trigonal HfMoS3Te in No. 156 was studied in r2SCAN+rVV10, where its density equals 6.349 g/cm³, its mean distance to the nearest neighbour equals 2.536 Å, its lattice constant a equals 3.445 Å, its lattice constant c equals 12.68 Å and its mean distance from the Hf site to its 6 nearest neighbours equals 2.537 Å.

tetragonal ZnIn2Se4 in No. 111 was studied in optB88-vdW+U, where its bulk modulus equals 38 GPa.

Within PBEsol, MgZn4SeTe4 in R3m (at 4 GPa) (remark: without LO-TO splitting) is found to have a top optical phonon of 325 cm-1.

Within HSE03, orthorhombic PdNi2AgIn2 in No. 65 is found to have a density of states within about 0.2 eV of the Fermi level of 0.352 states/eV per atom.

Within BLYP, monoclinic ordered Ga0.5Al0.5BP2 in No. 6 (biaxially strained by -2.4% in the (100) plane) is found to have a lowest optical phonon at the zone centre (negative if imaginary) of 98.45 cm⁻¹.

Within PET-MAD-S 1.6+D3(BJ) (machine-learned potential), Zn3Se2O in Cmc21 is found to have a shear modulus (Hill average) of 33.68 GPa, a Young's modulus (Hill average) of 89.44 GPa, a highest zone-centre vibration of the computed cell of 462.3 cm⁻¹, an energy of mixing from ZnO and ZnSe in the P63mc structure of 66.89 meV/atom, a Poisson's ratio (Hill average) of 0.328 and a longitudinal speed of sound in a polycrystal of 4.806 km/s.

tetragonal NbW2Pd3 in No. 123 was studied in PET-OMat-S (machine-learned potential) (remark: without LO-TO splitting), where its top optical phonon equals 214 cm-1.

trigonal InB2P2Sb in No. 156 was studied in BEEF-vdW, where its elastic Debye temperature equals 409.9 K.

Within HSE06, trigonal GeSb4Te7 (+0.8% uniaxial strain parallel to [1-100]) is found to have a computed band gap of 0.51 eV. Measurements on GeSb4Te7 (amorphous) find an optical gap of 0.5 eV (film, optical transmission).

Ba2P in I41/amd was studied in MACE-MPA-0 (machine-learned potential), where its elastic constant C44 equals 5.44 GPa, its Poisson's ratio (Hill average) equals 0.300, its longitudinal speed of sound in a polycrystal equals 2.947 km/s, its transverse speed of sound in a polycrystal equals 1.577 km/s and its elastic Debye temperature equals 144.8 K.

Within PET-MAD-S 1.6 (machine-learned potential), TaRhSn in F-43m (+1.5% biaxial strain in the (001) plane) is found to have a volume of 19.7 Å³/atom.

Within r2SCAN, orthorhombic ordered Ti2Mg0.5Cd0.5 in No. 65 is found to have a computed band gap of 0.00 eV.

Within HSE06, rhombohedral InGa4N2As3 in No. 160 (under 1.5 GPa) is found to have a volume of 18.6 Å³/atom.

tetragonal Cu2VS4 in No. 111 (under biaxial strain of +2.4% in the (001) plane, other dimensions fixed) was studied in rVV10, where its density of states within about 0.2 eV of the Fermi level equals 0.828 states/eV per atom, its energy relative to the unstrained cell equals 8.037 meV/atom and its mean in-plane stress, positive in tension equals 2.353 GPa.

rhombohedral Ta2CoAl3 in No. 166 was studied in EAM (force field) (remark: doubtful: it relaxed to a cell whose proportions differ from the given one's by over 8%), where its shear modulus (Hill average) equals 36.53 GPa, its Young's modulus (Hill average) equals 99.97 GPa, its elastic constant C11 equals 169.3 GPa, its elastic constant C12 equals 99.47 GPa, its elastic constant C13 equals 100.8 GPa and its elastic constant C33 equals 201.1 GPa.

Within r2SCAN+rVV10, tetragonal Rb2CrF4 in No. 139 is found to have a density of states within about 0.2 eV of the Fermi level of 0.115 states/eV per atom, a spin polarisation near the Fermi level of 100 % and a largest spin moment on one atom of 3.343 μB.